Computed values

r2SCAN ΔSCF on r2SCAN+rVV10 geometries gives a surface Pd atom (bonded to 9 Pd, and to 2 C of the adsorbate; 0.2 Å above the adsorbate-free surface's top heavy atom) beside intact adsorbed hexafluoroacetylacetone (enol) on pristine palladium (111) substrate (θ = 0.95 nm⁻²) (remark: its lab check passed, but had no case like this) a core-level Pd 3d5/2 binding energy (from the Fermi level, calibrated to one measured line) of 335.93 eV, a core-level Pd 3d5/2 binding-energy shift (relative to the substrate's own line) of 0.84 eV, an initial-state part of the Pd 3d5/2 shift (relative to the substrate's own line) of 0.46 eV and a final-state (screening) part of the Pd 3d5/2 shift (relative to the substrate's own line) of 0.38 eV.